r2SCAN run on tetragonal YbScRh2Te2 (space group No. 115), -0.5% biaxial strain in the (001) plane finished: volume = 21.4 Å³ per atom
HSE06 run on Sc4IrCu3 (space group P4/mmm) finished: volume = 17.1 Å³ per atom
AM05 run on monoclinic K2H2Te (space group No. 15) finished: volume = 27.9 Å³ per atom
PBEsol run on tetragonal GdMnRuPb2 (space group No. 119) finished: volume = 21.8 Å³ per atom